Calculated properties

## Al(acac)I2 adsorbed on Al/Co-terminated CoAl(110), acac: acetylacetonate
detailed balance with unit sticking on RPBE//rev-vdW-DF2 results
remark: the same calculation in rev-vdW-DF2 missed its lab check on binding energies; an adsorbate has partly split; some starts fell apart, so it may be short-lived
log10 of the rate constant for desorption in s⁻¹ at 200 °C: 0.7
log10 of the rate constant for desorption in s⁻¹ at 300 °C: 3.7
log10 of the rate constant for desorption in s⁻¹ at 400 °C: 5.7

## TaF3 adsorbed on Al-terminated Al3Ta(110)
detailed balance with unit sticking on r2SCAN+rVV10//rev-vdW-DF2 results
remark: the same calculation in rev-vdW-DF2 missed its lab check on binding energies
log10 of the rate constant for desorption in s⁻¹ at 200 °C: -20.6
log10 of the rate constant for desorption in s⁻¹ at 300 °C: -14.0
log10 of the rate constant for desorption in s⁻¹ at 400 °C: -9.4